Q: What does r2SCAN with HSE06 band edges give for a molybdenum vacancy in barium trimolybdate (P2$_{1}$/c) (Wyck. 4e, frac. coords [0.28, 0.14, 0.6])?
A: The zero phonon line (electron capture at charge -1) is 2.03 eV, the relaxation energy (electron capture at charge -1) is 1.45 eV, the mean phonon energy (electron capture at charge -1) is 56 meV, the lower bound on the Huang Rhys factor (electron capture at charge -1) is 25.8 and the classical barrier to nonradiative capture (electron capture at charge -1) is 0.06 eV.

Q: What does DFT-HSE06 give for a (1 1 0)-oriented olivine Mn$_{2}$GeS$_{4}$ surface (outermost layer a half layer of Mn, subsurface 2 S, GeS$_{2}$, Mn, a half layer of Mn and Mn, from the bulk band edges)?
A: The electron affinity is 2.42 eV.

Q: What does DFT-HSE06 give for a pair made of a chlorine dopant on a tellurium site and a tellurium vacancy in zincblende zinc telluride (remark: shallow levels aren't counted)?
A: The highest stable charge is 3 e.

Q: What does DFT-r2SCAN give for Sr$_{3}$CuFe$_{2}$O$_{8}$ (Pmmm)?
A: The nearest neighbours (Cu–O) is 1.87 Å, the nearest neighbours (Fe–O) is 1.88 Å and the nearest neighbours (Sr–O) is 2.64 Å.

Q: What does r2SCAN+rVV10 give for a (1 0 0)-oriented diantimony triselenide surface (Fdd2) (outermost layer Sb, subsurface Se)?
A: The outer atoms move out from slab middle (Sb) is -0.01 Å.

Task: estimate the r2SCAN+rVV10 result for a (0 1 0)-oriented BaCaZnP$_{2}$ surface (Cmc2$_{1}$) (outermost layer Ba, subsurface P).
Answer: surface energy 0.91 J/m2

Task: estimate the DFT-HSE06 result for a tin vacancy in Mg$_{4}$SnSe$_{6}$ (Cc) (remark: further charges may be stable).
Answer: transition level above valence band (+2/0) 0.84 eV, transition level below conduction band (+2/0) 1.84 eV, transition level above valence band (0/-2) 1.94 eV and transition level below conduction band (0/-2) 0.75 eV

Q: What does DFT-r2SCAN give for a (0 1 0)-oriented Ba$_{6}$Ga$_{2}$O surface (P2$_{1}$/c) (outermost layer Ba, subsurface Ba and Ga)?
A: The work function is 2.11 eV.

Q: What does r2SCAN+rVV10 give for the (-112) surface of Sb16Se21S3 (P-1) (ending in Se3S over Sb8Se6)?
A: The filled surface states above valence top is 0.12 eV, the empty surface states below conduction bottom is 0.14 eV and the tensile surface stress averaged over directions is 0.1 N/m.

Task: estimate the r2SCAN with HSE06 band edges result for a tantalum self-interstitial in lanthanum orthotantalate (Cmc2$_{1}$) (remark: further charges may be stable; The perfect crystal gains by a distortion that a defect or a carrier set off in another calculation, so it is probably unstable at 0 K, and these numbers are for the undistorted form).
Answer: unpaired electrons (charge +5) 0.00 and unpaired electrons (charge +4) 1

Task: estimate the r2SCAN+rVV10 result for the (0001) surface of Sr8AuN4 (R-3m) (ending in half a plane of Au over 4 Sr).
Answer: tensile surface stress averaged over directions -0.1 N/m

Task: estimate the r2SCAN with HSE06 band edges result for interstitial H in AgI3O8 (Pnc2) (in equilibrium with the phases into which the crystal would decompose).
Answer: formation energy with Fermi level in mid gap 1.26 eV